Calculated properties

When a single Cl-for-O substitution in an amorphous InGaZnO4 model obtained by cooling at 270 K ps⁻¹ (fourfold O site in the pristine host, with Ga at 1.84 Å, Zn at 2.05 and 2.18 Å, and In at 2.14 Å) is calculated with HSE06 (relaxed in HSE06) (remark: a learned potential made the glass; not checked against measurements; one site in one model; includes a lasting rearrangement of the glass), the Fermi level, counted upwards from the conduction band minimum, at which the ion takes two electrons and parts into a neutral O vacancy and a distant ion (charge +1) is 0.31 eV.
We ran harmonic transition-state theory on RPBE//rev-vdW-DF2 on the reaction N2H4* → NH2NH* + H* on Ru(0001) precovered with 1.3 COD per nm² (1.59 nm² cell, cod: 1,5-cyclooctadiene) (remark: any barrier to entering the layer is left out) and found that its log10 of the reaction probability per collision from the gas (300 °C, if the layer doesn't block it) is -6.6.
When the reaction Si-H* + Zr(NEtMe)4 → Si-Zr(NEtMe)3* + HNEtMe (ligand exchange on a hydrogen-ended surface) on Si(100)-(2×1), with one H on each dimer atom (1.18 nm² cell) is calculated with RPBE//r2SCAN+rVV10 (remark: not checked against measurements; crowded by its periodic images; the saddle covers only part of the step), the activation barrier (from the adsorbed state) is 0.51 eV, the transition-state energy (relative to the separated reactants) is 1.22 eV and the reverse barrier (from the adsorbed products) is -0.33 eV.
When the reaction SiHCl3* → SiCl3* + H* on Si-terminated TaSi2(10-12) precovered with 6.5 I per nm² (1.53 nm² cell) is calculated with optB88-vdW//rev-vdW-DF2 (remark: the same calculation in rev-vdW-DF2 missed its lab check on clean surfaces' barriers; the surface itself rearranges; an adsorbed state may be short-lived; the barrier may be too high, as the path starts above the reactants' lowest state; the layer rearranges into a higher form than its reference, and a lower one may exist; the search may have missed a lower arrangement of the layer), the activation barrier from the adsorbed reactant is 3.16 eV.
When interstitial carbon near the interfaces of SiO2 with the two polar faces of 4H-SiC (model 3) (5.4 Å inside 4H-SiC at interface 2 with SiO2 (C face, (000-1)), bonds to 1 C plus 2 Si in the +2 charge state and to 4 Si in the -2 charge state) is calculated with TASK (remark: one site in one model; the defect moves or rebonds away from this site; its depth differs with its charge; the same calculation in HSE06 missed its lab check), the transition level above valence band of 4H-SiC (-1/-2) is 2.59 eV.
When Al on Y's site in cubic Y2O3 [Ia-3] (on the 8a site with 6 O neighbours at a mean 2.28 Å) is calculated with DFT-r2SCAN (remark: this charge state isn't settled), the distance from the Al atom to its nearest neighbour, O (charge +3) is 1.77 Å and the displacement of the Al atom from the lattice site (charge +3) is 0.63 Å.
When the gas-phase dissociation Ti(NMe2)3(OSiH3)⁻ → Ti(NMe2)3 + SiH3O⁻ is calculated with ωB97M-V//ωB97X-D3(BJ) (remark: not checked against measurements), the dissociation energy at 0 K is 2.72 eV.
We ran DFT-PBEsol on the band of the symmetric Si-C stretch of CH3 bonded to Si (one mode per cell) on amorphous SiO2 with 4.1 Si-CH3 per nm² (computational cell 1.5 nm² in area) (remark: such values missed their lab check in r2SCAN+rVV10; one small patch, and a learned potential made the glass; less sure, as it couples to atoms that were held) and found that its harmonic wavenumber is 677 cm-1.
When an H on metal at an O vacancy holding one H (charge +1) in indium gallium oxide (amorphous, 1 In per 2 Ga) is calculated with DFT-r2SCAN (remark: such values missed their lab check, which had only other elements; a learned potential made the glass; some sites aren't minima in HSE06; some sites include a lasting rearrangement of the glass), the size of the quadrupole coupling C_Q of ²H (mean over the 3 sites where it's bonded to 2 In and 1 Ga) is 0.061 MHz and the size of the quadrupole coupling C_Q of ²H (mean over the 7 sites where it's bonded to 1 In and 1 Ga) is 0.069 MHz.
When (La, Sc) co-doped Ruddlesden-Popper Sr4Ti3O10 (2 La on Sr sites and 2 Sc on Ti sites per 2 formula units) (lowest-energy configuration located, stress-free cell, space-group symmetry P1, ideal RP axes chosen with a ≤ b) is calculated with r2SCAN+rVV10 (remark: not checked against measurements; the Ruddlesden-Popper cell can't hold tilts that may lower it; includes local shifts around the defects), the mean polar displacement of Ti along a is 0.010 Å, the mean polar displacement of Ti along b is 0.012 Å and the mean polar displacement of Ti along c is 0.026 Å.
When an O atom (of a hydroxyl; neighbours Ga at 1.93 Å (which has 4 O), Ga at 1.98 Å (5 O); H at 1.003 Å; 1.0 Å from the defect) at interstitial H (charge +1; as a hydroxyl; nearest metals Ga at 2.3 Å, Ga at 2.4 Å, Ga at 2.7 Å, Ga at 3.0 Å and Ga at 3.0 Å) in a-InGaZnO (In:Ga:Zn = 1:4:1) (broadening of 1 eV, energy axis shifted so the ZnO peak matches experiment) is calculated with LAK with a full core hole on r2SCAN geometries (remark: such values missed their lab check; a learned potential made the glass), the onset of the O K-edge absorption (where the cross-section reaches 0.25 Mb) is 533.97 eV, the centroid of the O K-edge absorption (over 528 to 548 eV) is 539.60 eV, the peak energy of the O K-edge absorption (1st of 3 peaks) is 535.4 eV, the peak energy of the O K-edge absorption (2nd of 3 peaks) is 538.8 eV and the peak energy of the O K-edge absorption (3rd of 3 peaks) is 540.5 eV.
We ran LAK on r2SCAN geometries on a Ga atom (bonded to 4 O; 3.75 Å from the defect) at an O vacancy holding one H (charge -1; as H on metal; the missing O was bonded to 2 In and 2 Zn; nearest metals In at 1.4 Å, In at 2.3 Å, Zn at 2.4 Å, Zn at 3.1 Å and Zn at 3.1 Å) in a-InGaZnO (In:Ga:Zn = 2:1:3) (remark: such values missed their lab check; a learned potential made the glass; it may ionize in a larger cell; metals trap two of the electrons, and in HSE06 such forms are almost never as stable as charge +1; the sign means little, as η is near 1) and found that its quadrupole coupling C_Q of ⁷¹Ga is -8.7 MHz.
When the gas-phase dissociation Mn(OH)(Me-amd)⁺ → Mn(OH) + Me-amd⁺ (rearranged) (Me-amd: N,N'-dimethylacetamidinato) is calculated with ωB97M-V//ωB97X-D3(BJ) (remark: not checked against measurements), the dissociation energy at 0 K is 4.81 eV.
We ran optB88-vdW on rev-vdW-DF2 geometries on an ordered monolayer of the amine C8H19N (R-NH2 → RNH2*, R = octyl) on bare Ti(0001) (4.49 molecules per nm², 1 per cell) (remark: this kind of calculation missed its lab check; r2SCAN+rVV10's magnetism here may be an artefact; such changes were mostly too negative; noisy by about 0.05 eV; without spin, though the layer may be magnetic) and found that its change in work function on coating is -2.72 eV.
When the second transition state in the aqueous oxidation of the Si-H bond of SiF3-H by ClO⁻ (3 further explicit waters, etchant at 1 mol/L, multistep oxidation; at this point: Si-O forms) is calculated with B3LYP-D4/C-PCM, the Si-H distance (bond to the leaving group) is 1.480 Å, the magnitude of the imaginary frequency is 53 cm-1, the Si-O distance (forming bond) is 2.813 Å and the angle between the forming bond and the bond to the leaving group is 73 degrees.
When the reaction C=C + HBr → C(Br)-CH of one molecule with one C=C bond in hydrogenated amorphous carbon with 36 atomic percent hydrogen (simulated as C96H54) (at one 1.34 Å bond picked as typical, with the attacked C bonded to 1 H and 2 C, and the double bond's other C to 3 C at angles of 113° and 127° to the bond, with the molecule beside it, before it reacts) is calculated with r2SCAN+rVV10 (remark: the glass is a bond-switching model), the Bader charge of the attacked C is 0.05 e, the Bader charge of the double bond's other C is -0.19 e, the Bader charge of the molecule's Br is -0.16 e and the Bader charge of the transferred H is 0.15 e.